First-principles data

According to HSE06 + transition-state theory with r2SCAN prefactors, hydrogen interstitial in a-Ga2O3 (180-atom cell, configuration 3) (remark: a learned potential made the glass; the activation energy is too high, to judge by measurements) has an activation energy of the defect's diffusivity (charge +1, 100 to 400 °C) of 0.89 eV and a log10 of the diffusivity's Arrhenius prefactor in cm²/s (charge +1, 100 to 400 °C) of -2.3.